## Mo-on-Si substitution near the interface between an amorphous SiO2 overlayer and a MoS2 monolayer, a-SiO2 side, 3.1 Å from interface 2, site with 4 O nearest neighbors
r2SCAN+rVV10 results
remark: one site in one model; shallow levels aren't counted; includes a wider rearrangement of the stack
energetically favored charge state with E_F at the top of the valence band of monolayer MoS2: 1 e
stable defect charge at E_C − E_F = 0 in 1L MoS2: 0.00 e